Simulation summary

| Formula | Symmetry | System | Method | Remark | Result |
|---|---|---|---|---|---|
| WS₂ | - | 2D slab, +4.5% uniaxial strain along a shortest lattice vector | PBE0@PBE | - | computed bandgap 2.58 eV |
| rhombohedral PtCu₅Al₂ | R-3m, No. 166 | - | EAM (force field) | - | elastic tensor component C44 26.48 GPa; Poisson's ratio (Hill) 0.379; speed of sound (longitudinal, polycrystalline) 3.813 km s⁻¹; polycrystalline transverse sound velocity 1.684 km s⁻¹; elastic-constant Debye temperature TD 241.3 K |
| monoclinic BiSb₃Se₂Te₄ | Cm, No. 8 | +2.25% uniaxial strain along [010], other dimensions held | PBE+D3(BJ) | - | average nearest-neighbor distance 2.965 Å; minimum distance from Sb to its nearest neighbors 2.795 Å; distance from antimony to the furthest atom in its first coordination sphere 3.136 Å |
| cubic WMn | Pm-3m, No. 221 | - | PW91 | not the ground state; doubtful: it includes the strain energy of another functional's geometry | energy relative to the Cmmm phase 4.57 meV atom⁻¹ |
| cubic ordered Mo₀.₈₇₅W₀.₁₂₅ | Im-3m, No. 229 | -2% uniaxial strain along [001] | PBEsol | - | average volume per atom 15.2 Å³/atom |
| Ga2Al2As3Bi | Pm | -0.5% uniaxial strain along [100] | r2SCAN+D3(BJ) | - | computed bandgap 0.00 eV |
| trigonal Au₃AgIn | P3m1, No. 156 | - | PET-OMat-S (machine-learned potential) | - | formation energy -0.08 eV atom⁻¹ |
| monoclinic ordered Ba₀.₅Sr₀.₅Sb₂O₆ | P2/m, No. 10 | +1.5% uniaxial strain along [100] | PBEsol | - | me* 0.41 m_e |
| cubic Cs₃AlF₆ | - | +1% uniaxial strain along [111] | r2SCAN | - | me* 0.44 m_e |
| Ti2NbVSi4 | Pmmm | -1.5% biaxial strain in the (001) plane | r2SCAN | - | computed bandgap 0.00 eV |
| tetragonal ordered In₀.₈Ga₀.₂As₀.₄P₀.₆ | I-4m2, No. 119 | - | PBEsol | - | computed bandgap 0.31 eV |
| orthorhombic CoCu₃ | Cmmm, No. 65 | +1.5% biaxial strain in the (001) plane | PET-OMat-S (machine-learned potential) | - | average volume per atom 11.8 Å³/atom |